DFT results

Q: What does r2SCAN meta-GGA give for oxygen-vacancy–fluorine complex near the interface of an amorphous HfO₂ film on amorphous InGa₃Zn₂O₈ (distance from interface 1 into the amorphous HfO₂: 2.0 Å) (remark: one site in one model; includes a wider rearrangement of the stack; a lower structure may be missing; not checked against measurements)?
A: The binding energy of F relative to interstitial F at 4.0 Å into the amorphous HfO₂, positive for bound, E_F at the a-InGa₃Zn₂O₈ VBM is -0.61 eV, the E_bind (> 0 if bound) relative to interstitial F 4.0 Å into amorphous HfO₂, E_F at mid-gap (a-InGa₃Zn₂O₈) is 0.46 eV and the binding energy versus interstitial F 4.0 Å into amorphous HfO₂, positive if bound, n-type limit with E_F at the a-InGa₃Zn₂O₈ CBM is 0.46 eV.